When the (100) face of SrAg2GeSi (I4mm, no. 107) (4.4 Å film) is calculated with vdW-DF2, the density of states within about 0.2 eV of the Fermi level is 0.618 states/eV per atom.
We ran DFT-PBEsol on Pd2Au2Bi (P4/mbm) and found that its lattice constant a is 7.231 Å and its lattice constant c is 3.503 Å.
We ran hybrid DFT (HSE06) on the (010) face of Hg3Zn2SeTe4 (Imm2, no. 44) (8.9 Å film) and found that its mean distance to the nearest neighbour is 2.647 Å, its distance between the film's outermost nuclei is 7.559 Å and its shortest distance between two atoms is 2.503 Å.
We ran r²SCAN+rVV10 on a neutral vacant Se site (VSe) in Y6Te3Se2 (C2/m, no. 12) (33-atom cell) and found that its density of states within about 0.4 eV of the Fermi level is 0.618 states/eV per atom.
We ran DFT (r2SCAN) on a neutral vacant Ga site (VGa) (site 2 of 2) in CrGa2AlO6 (R3, no. 146) (40-atom cell) and found that its mean outward shift of the defect site's first shell of neighbours is 0.158 Å and its largest shift of a host atom is 0.216 Å.
When the (010) face of RbAgH2Br4 (I222, no. 23) (8.1 Å film) is calculated with DFT-PBEsol, the theoretical smallest direct gap is 3.305 eV.
When a 2D sheet of InAlSe3 is calculated with DFT-PBEsol (remark: doubtful), the ionization energy is 6.16 eV.
When MoPt (Pmma, no. 51) is calculated with DFT-PBEsol, the density of states within about 0.2 eV of the Fermi level is 0.718 states/eV per atom and the mean Fermi velocity is 3.726 10⁵ m/s.
When the (010) face of Cu2InSeS2 (Cc, no. 9) (17.4 Å film) is calculated with DFT (LDA), the density of states within about 0.2 eV of the Fermi level is 0.555 states/eV per atom.
When TaNbPd (P4/nmm) is calculated with DFT-PBEsol, the density of states within about 0.4 eV of the Fermi level is 0.762 states/eV per atom.
We ran DFT (LDA) on Sr2Pt6BSb (R-3m) and found that its density of states within about 0.4 eV of the Fermi level is 0.322 states/eV per atom.
When W3CoNiAl3 (P-62c) is calculated with EAM (force field), the volume is 15.9 Å³ per atom.
When Sn on the Al site (SnAl) (site 3 of 4) in Ca3YAl8 (P3m1, no. 156) (1 in 24) is calculated with DFT-PBEsol, the density of states within about 0.4 eV of the Fermi level is 0.526 states/eV per atom.
When the (010) face of GaAlPSb (Cm, no. 8) (8.2 Å film) is calculated with DFT-PBEsol, the electron affinity is 3.90 eV.
We ran r²SCAN+rVV10 on a neutral In interstitial in Sc2RhIn8 (P4/mmm) (33-atom cell, from the pure elements) and found that its formation energy is 2.21 eV.
We ran r²SCAN+D3(BJ)-ATM on Sb substituting for S in beta-GaS (P63/mmc) (1 in 16) (remark: doubtful) and found that its net spin moment of the cell is 0.403 μB and its largest spin moment on one atom is 0.117 μB.
We ran hybrid DFT (HSE06) on a neutral Ga-on-Sn antisite in Ga6AlSn (P4/mmm) (32-atom cell) and found that its density of states within about 0.4 eV of the Fermi level is 0.426 states/eV per atom.
We ran hybrid DFT (HSE06) on the (100) face of HfGeO4 (P-42_1m, no. 113) (9.2 Å film) and found that its theoretical smallest direct gap is 4.869 eV.
When Ti on the Ir site (TiIr) in rutile-type IrO2 (1 in 8) is calculated with DFT (r2SCAN) (remark: doubtful), the substitution energy is -6.67 eV.
We ran DFT (r2SCAN) on N substituting for O (6-fold site) in Ba2SrRuO6 (I4/m) (1 in 24) (remark: not the ground state) and found that its substitution energy is 3.70 eV.
When the (100) surface of In3Ga2As3Sb2 (Imm2) (4.3 Å film) is calculated with DFT-PBEsol, the ionization energy is 4.74 eV.
We ran MACE-MPA-0 (machine-learned potential) on Hf3Ta3W2C8 (P2/m, no. 10) and found that its formation energy is -0.62 eV per atom.
We ran DFT-PBEsol on neutral Ta on the Rh site (Ta_Rh) in TaV5Rh2 (P-4m2, no. 115) (32-atom cell) and found that its density of states within about 0.4 eV of the Fermi level is 0.938 states/eV per atom.
We ran PET-OMat-S (machine-learned potential) on Zr3CrO (Cmcm, no. 63) and found that its elastic Debye temperature is 360.2 K.
We ran DFT-PBEsol on a film, in (11-20) orientation, of AuBi2As (about 10 Å thick (on the ordered crystal's own axes)) (remark: doubtful) and found that its density of states within about 0.2 eV of the Fermi level is 0.440 states/eV per atom.
When Sr2Ag5Al3 (C222, no. 21) is calculated with hybrid DFT (HSE06), the density of states within about 0.4 eV of the Fermi level is 0.278 states/eV per atom.
When RbBiF6 (R-3, no. 148) is calculated with HISS, the theoretical band gap is 6.29 eV.
When a neutral vacant Cl site (VCl) in Ca2NiTe4O10Cl2 (P-1, no. 2) (38-atom cell) is calculated with hybrid DFT (HSE06), the theoretical widest gap near the Fermi level is 1.794 eV, the theoretical gap between filled and empty levels is 1.794 eV, the net spin moment of the cell is 3 μB and the largest spin moment on one atom is 1.717 μB.
When Sb on the S site (SbS) (4-fold site) in AgBS2 (R3c, no. 161) (1 in 12) is calculated with DFT-PBEsol, the substitution energy is 2.25 eV.
When Sb substituting for P (8-fold site) in NiZrP2 (P4/nmm) (1 in 16) is calculated with DFT (LDA), the density of states within about 0.4 eV of the Fermi level is 0.500 states/eV per atom.
When Ti2Mo2Rh (I4/mmm) is calculated with r²SCAN+SOC, the density of states within about 0.2 eV of the Fermi level is 0.402 states/eV per atom.
When Cr3W3B8 (P-1, no. 2) is calculated with MACE-MPA-0 (machine-learned potential), the formation energy is -0.36 eV per atom.